Ag2FeSnSe4 in Pmn21, no. 31
functional: TM
largest spin moment on one atom: 3.230 μB

MgC2 in P42/mnm, no. 136, magnesium-site niobium, 1 in 16
functional: PBEsol
remark: doubtful: the result may have an error that comes from the set-up or the analysis
largest spin moment on one atom: 0.431 μB

LiYW2O8 in P2/c, no. 13, neutral tungsten on the yttrium site, 48-atom cell
functional: HSE06
remark: doubtful: differences from other cells or methods may come from unequal k-meshes, smearings or other settings
largest spin moment on one atom: 1.458 μB

Mg2V3O8 in C2/m, no. 12, (100) face, 9.8 Å film
functional: PBEsol
largest spin moment on one atom: 0.776 μB

palmierite-type Sr3V2O8, strontium-site iridium (10-fold site), 1 in 6
functional: PBEsol
remark: doubtful: differences from other cells or methods may come from unequal k-meshes, smearings or other settings
largest spin moment on one atom: 1.728 μB

BaCoF6 in R-3m, no. 166, (11-20) face, 3.6 Å film
functional: r2SCAN
largest spin moment on one atom: 3.464 μB

Sr2MnTeO6 in I4/m, no. 87, (100) face, 11.2 Å film
functional: r2SCAN
remark: not the ground state
largest spin moment on one atom: 3.340 μB

VIn15Se16 in P3m1, no. 156
functional: r²SCAN+D3(BJ)-ATM
largest spin moment on one atom: 1.969 μB